Simulation summary

Crystal & System & Method & Remark & Result \\
\hline
CH$_3$C(CH)C(CH$_2$)CH$_3$/Ru(0001) & - & optB88-vdW//rev-vdW-DF2 & the same calculation in rev-vdW-DF2 missed its lab check & energy of formation from CH$_4$(g) and H$_2$(g) 3.65 eV \\
hydrogen interstitial close to the amorphous HfO$_2$/amorphous InGaZn$_4$O$_7$ interface & 3.9 Å into the amorphous InGaZn4O7 from interface 2, bonded to 1 O at charge +1, bonded to 2 Zn at charge -1, Fermi level at the VBM of amorphous InGaZn4O7, against H2 molecules & hybrid DFT (HSE06) & one site in one model; not checked against measurements & formation energy of the defect with charge q = +1 -3.25 eV; formation energy of the defect with charge q = -1 3.84 eV \\
AlHI on the Al/Ni-terminated (110) surface of NiAl & - & RPBE//rev-vdW-DF2 & the same calculation in rev-vdW-DF2 missed its lab check & ΔE$_f$ vs. Al(s) and HI(g) -1.67 eV \\
SiH2I adsorbed on Si-terminated Mo5Si3(110) & - & rev-vdW-DF2 & this method missed its lab check & formation energy relative to SiH$_4$(g), HI(g) and H$_2$(g) -2.30 eV \\
Rh(acac) adsorbed on Rh(111) & acac: acetylacetonate & RPBE//rev-vdW-DF2 & the same calculation in rev-vdW-DF2 missed its lab check & reaction energy to form it from solid rhodium and gaseous CH$_4$, H$_2$O and H$_2$ 7.61 eV \\
O_i defect in amorphous In-Ga oxide, cation ratio In:Ga = 3:1 & at a site where it rests at charge 0 as a peroxide ion, with O bonded to In at 2.12 Å, In at 2.13 Å, In at 2.63 Å, and O bonded to In at 2.16 Å, In at 2.41 Å, In at 2.54 Å, Fermi level at the conduction band minimum, against ½O2 & hybrid DFT (HSE06) & a learned potential made the glass; not checked against measurements, and a related check on crystals missed; one site in one model & formation energy at charge 0 0.88 eV; formation energy at charge -2 -0.14 eV \\
V_O defect in the interface region of Al$_2$O$_3$ on Al$_{0.25}$Ga$_{0.75}$N(0001) & 1.7 Å into the amorphous Al2O3 from interface 2, the N face, (000-1), of Al0.25Ga0.75N against Al2O3, at a site bonded to 3 Al, Fermi level at the VBM of Al0.25Ga0.75N, against O2 molecules & HISS & one site in one model; not checked against measurements & formation energy of the defect with charge q = +1 4.05 eV \\
one added water molecule (whole or as two hydroxyls) in amorphous In-Zn oxide (In:Zn = 2:1) & at a site beside a void where it rests at charge 0 as two hydroxyls, with O bonded to Zn at 1.99 Å, In at 2.29 Å, In at 2.33 Å, and O bonded to Zn at 1.94 Å, Zn at 2.06 Å, In at 2.37 Å, Fermi level at the conduction band minimum, against water vapour & HSE06 (relaxed in HSE06) & a learned potential made the glass; not checked against measurements, and a related check on crystals missed; without dispersion; one site in one model; includes a lasting rearrangement of the glass & formation energy at charge 0 -1.00 eV \\
SiBrN(CH3)2 adsorbed on Si-terminated tetragonal MoSi2(112) & - & RPBE//rev-vdW-DF2 & the same calculation in rev-vdW-DF2 missed its lab check & ΔE$_{form}$ against gas-phase CH$_4$, NH$_3$, SiH$_4$, HBr and H$_2$ 1.11 eV \\
CNH(ads) on the mixed Si–Ti termination of C54-TiSi$_2$(131) (unit cell edges a < b < c) & - & optB88-vdW//rev-vdW-DF2 & the same calculation in rev-vdW-DF2 missed its lab check & formation energy relative to CH$_4$(g), NH$_3$(g) and H$_2$(g) 1.15 eV \\
interstitial F in amorphous Ga-Zn oxide (Ga:Zn = 5:1) & at a site where it rests at charge -1 as a fluoride ion, with F bonded to Ga at 1.98 Å, Ga at 2.06 Å, Fermi level at the conduction band minimum, against ½F2 & hybrid DFT (HSE06) & a learned potential made the glass; not checked against measurements; one site in one model & formation energy at charge -1 -3.28 eV \\
(N$_2$)_i in amorphous In–Ga–Zn–O (In:Ga:Zn = 5:1:6) & mean over sites beside voids, Fermi level at the conduction band minimum, against N2 gas & HSE06 (relaxed in HSE06) & a learned potential made the glass; not checked against measurements; without dispersion & formation energy at charge 0 1.48 eV \\